First-principles data

r²SCAN+rVV10 gives an individual cobalt adatom on a two-monolayer pseudomorphic ruthenium film on Pt(111) (remark: the added element's arrangement is assumed) a nearest Ru neighbor distance at the minimum-energy binding site of 2.41 Å, an elevation above the unadsorbed surface's outermost atom at the energetically lowest site of 1.67 Å, a QTAIM (Bader) charge at the minimum-energy site of 0.15 e, an abs(μ_spin) on the adatom (Hirshfeld, lowest site) of 2.25 Bohr magnetons and a hcp−fcc hollow-site energy difference of -0.247 eV.
r²SCAN+rVV10 gives isolated Co(ads) on biaxially strained Ru(0001) (ε = −1.5%, compressive) a nearest Ru neighbor distance at the minimum-energy binding site of 2.43 Å, an elevation above the unadsorbed surface's outermost atom at the energetically lowest site of 1.86 Å, a QTAIM (Bader) charge at the minimum-energy site of 0.24 e, an abs(μ_spin) on the adatom (Hirshfeld, lowest site) of 2.16 Bohr magnetons and a hcp−fcc hollow-site energy difference of -0.103 eV.
r²SCAN+rVV10 predicts that an individual cobalt adatom on a two-monolayer pseudomorphic ruthenium film on Ir(111) (remark: the added element's arrangement is assumed) has a nearest Ru neighbor distance at the minimum-energy binding site of 2.41 Å, an elevation above the unadsorbed surface's outermost atom at the energetically lowest site of 1.74 Å, a QTAIM (Bader) charge at the minimum-energy site of 0.19 e, an abs(μ_spin) on the adatom (Hirshfeld, lowest site) of 2.19 Bohr magnetons and a hcp−fcc hollow-site energy difference of -0.215 eV.
r²SCAN+rVV10 predicts that a single Co adatom on Mo(110) with Ru in a quarter of its top layer (remark: functionals disagree on its spin; the added element's arrangement is assumed) has a nearest Ru neighbor distance at the minimum-energy binding site of 2.38 Å, an elevation above the unadsorbed surface's outermost atom at the energetically lowest site of 1.60 Å, a QTAIM (Bader) charge at the minimum-energy site of -0.15 e and an abs(μ_spin) on the adatom (Hirshfeld, lowest site) of 2.07 Bohr magnetons.